{"formula": "wurtzite AlN", "sg": "P6₃mc", "case": "missing Al atom neighboring a substitutional Si impurity at the Al site, charge +1, spin 3/2, about C1 symmetry, nucleus: N with 3 Al at 1.87 to 1.89 Å, with the most spin", "xc": "r²SCAN on HSE06 geometries", "remark": "the ground state is unsure", "¹⁴N nuclear quadrupole coupling constant [MHz]": 5.44, "Voronoi atomic spin population ρ [electrons]": 0.814}
{"formula": "Y-substituted Pbca Hf₀.₅Zr₀.₅O₂ (antipolar orthorhombic), Y/(all cations) = 12.5%, compensating O vacancy site fraction = 3.12%", "case": "coherent with the (001) plane of the polar phase at -2% biaxial strain, in its own most stable orientation, one SQS supercell (Hf₁₄Zr₁₄Y₄O₆₂)", "xc": "r²SCAN", "remark": "not checked against measurements", "calculated band gap E_g (counting any defect levels) [eV]": 4.29}
{"formula": "HF₂⁻ attack on a Si(OSiH₃)F₂-OSiH₃ cluster representing SiO₂ with Si–O bond rupture in aqueous medium", "case": "4 additional explicit water molecules, 1 M etchant, associative mechanism", "xc": "PBE0-D3(BJ)/SMD//B3LYP-D4", "remark": "this method missed its lab check; rough, as its top isn't a saddle", "Gibbs energy of activation at 25 °C taken as the largest increase from the reactants or any preceding minimum [kJ/mol]": 32.8, "log10 of the pseudo-first-order Eyring rate constant per bond in s⁻¹ at 25 °C and 1 mol/L etchant": 7.1}
{"formula": "amorphous In-Ga-Zn-O (In:Ga:Zn = 2:1:1)", "case": "Zn atom (bonded to 5 O at 1.96 to 2.32 Å), sample 8, generated by quenching, no defect introduced", "xc": "LAK on r²SCAN geometries", "remark": "such values missed their lab check; a learned potential made the glass", "nuclear quadrupole coupling constant C_Q of ⁶⁷Zn [MHz]": 30.4}
{"formula": "β-Si3N4(10-10) with 4.5 NH2 and 4.5 NH per nm²", "case": "Cl atom (bonded to Si; one of 2 alike) of intact adsorbed SiH2Cl2, coverage 0.76 per nm²", "xc": "r²SCAN+rVV10", "bond distance R(Cl–Si) [Å]": 2.25, "height relative to the topmost heavy atom of the surface before adsorption [Å]": 1.2}
{"formula": "Au self-diffusion along the Σ5 (001) twist grain boundary in fcc Au", "xc": "RPBE", "remark": "the same calculation in r2SCAN missed its lab check; may depend on the cell's width", "energy of formation of an Au self-interstitial [eV]": 0.45}
{"formula": "interstitial B in amorphous TiSi", "case": "largest interstitial voids as initial sites, relaxed, arithmetic mean over sites", "xc": "PBEsol on r²SCAN geometries", "remark": "the same calculation in r2SCAN missed its lab check; a learned potential made the glass; the glass settled further at some sites; single hops understate the barrier to diffusion", "E_m of the easiest single hop [eV]": 0.81, "E_sol at the TS of the minimum-barrier hop (vs. bulk B) [eV]": 0.76}
{"formula": "the gas-phase dissociative electron attachment e⁻ + TaCl5(NH3) → TaCl4(NH3) + Cl⁻", "xc": "CCSD(T)//ωB97X-D3(BJ)", "remark": "not checked against measurements", "thermodynamic threshold (T = 0 K) [eV]": 0.23}
{"formula": "amorphous In-Ga-O with In:Ga = 1:1", "case": "O atom (bonded to 1 In and 2 Ga; 2.48 Å from the defect) at an O vacancy (charge 0; the missing O was bonded to 3 In and 1 Ga; nearest metals In at 1.7 Å, Ga at 1.8 Å, In at 2.2 Å, In at 2.6 Å and Ga at 3.0 Å)", "xc": "r²SCAN", "remark": "not checked against measurements; a learned potential made the glass; with the core hole its sign may differ", "initial-state ΔBE(O 1s) vs. the O mean in the defect-free film [eV]": 0.04, "defect-induced initial-state shift in the O 1s binding energy of the same atom [eV]": 0.23}
{"formula": "molybdenum-doped rutile GeO₂ (P42/mnm), 2.08% Ge-site substitution, 7.5×10²⁰ cm⁻³", "case": "periodic neutral impurities, r2SCAN lattice of the undoped host, spin-orbit coupling neglected", "xc": "TASK on r²SCAN geometries", "remark": "not checked against measurements", "supercell magnetic moment per dopant atom [μ_B]": 2, "magnetic moment of the molybdenum atom [μ_B]": 1.78, "magnetic moment on the neighbours of Mo [μ_B]": -0.07}
{"formula": "gas-phase ligand-exchange reaction WH₂(O)Cl₂ + BH₃ → WH₃(O)Cl + BH₂Cl", "xc": "PW6B95-D3(BJ)//ωB97X-D3(BJ)", "remark": "not checked against measurements", "298 K reaction enthalpy [kJ/mol]": 3.7}
{"formula": "diamond cubic Si", "sg": "Fd3̄m", "case": "substitutional N neighboring substitutional Au, energetically preferred configuration in each charge state", "xc": "HSE06", "remark": "the spin is unsure", "hydrostatic strain-induced shift in formation energy for charge state q = 0 at ΔV/V = -1.5% [meV]": -174, "hydrostatic strain-induced shift in formation energy for charge state q = 0 at ΔV/V = +1.5% [meV]": 157, "change in defect formation energy at -2% biaxial strain in the (001) plane, most favorable orientation, charge state 0 [meV]": -332, "change in defect formation energy at +2% biaxial strain in the (001) plane, most favorable orientation, charge state 0 [meV]": 229, "strain-induced shift in formation energy for the lowest-energy defect orientation, uniaxial stress along [110], -1% strain, q = 0 [meV]": -118, "strain-induced shift in formation energy for the lowest-energy defect orientation, uniaxial stress along [110], +1% strain, q = 0 [meV]": 9}
{"formula": "rutile TiO2", "sg": "P42/mnm", "case": "Al on Ti's site next to interstitial H, charge 0, C1 symmetry", "xc": "RPBE at r²SCAN's lattice", "remark": "the perfect host has unstable modes in r2SCAN", "d(H–O) at the defect [Å]": 0.982, "H...O separation between the hydrogen of the defect and the closest acceptor it points towards [Å]": 2.117, "mean separation of the defect's aluminum atom from 6 neighbouring oxygen atoms [Å]": 1.918}
{"formula": "surface reaction HCHO* → CH₂* + O* on the (110) face of molybdenum with 1.1 preadsorbed C6H5CH3 per nm²", "case": "surface cell area 1.75 nm²", "xc": "rev-vdW-DF2", "remark": "this method missed its lab check on clean surfaces' barriers", "E_a from the adsorbed reactant [eV]": 0.40, "E_a,rev (from separately adsorbed products) [eV]": 1.93}
{"formula": "gaseous AlFI", "case": "name: fluoroiodoaluminium", "xc": "binary-encounter-Bethe (BEB) theory on G0W0 levels//ωB97X-D3(BJ)", "remark": "not checked against measurements", "electron kinetic energy at the ionisation cross-section peak (E_peak) [eV]": 60}
{"formula": "second transition state in the aqueous cleavage of the In-O bond of In(OH)2(H2O)-OIn(OH)2(H2O) (a cluster model of In2O3) by NH2OH (by its O)", "case": "3 further explicit waters, etchant at 1 mol/L, a path on which the metal first binds the new group; at this point: In-O forms and In-N breaks", "xc": "ωB97M-V/SMD//B3LYP-D4", "WBI of the In–O bond to the leaving group": 0.39, "q_IAO(central In) [e]": 1.57, "leaving-oxygen IAO charge [e]": -0.90, "In-O WBO (bond being formed)": 0.21}